| compound | space group | case | theory | remark | result |
|---|---|---|---|---|---|
| W2C | P-31m | point defect Cr_i | PBEsol on r²SCAN geometries | not checked against measurements | solution energy of Cr relative to bulk Cr 4.06 eV |
| Mo2C | Pbcn | point defect Ti_i | RPBE on r²SCAN geometries | not checked against measurements | solution energy of Ti relative to bulk Ti 4.24 eV |
| Ti2N | P42/mnm | interstitial Zn | optB86b-vdW on r²SCAN geometries | not checked against measurements | solution energy of Zn relative to bulk Zn 3.69 eV |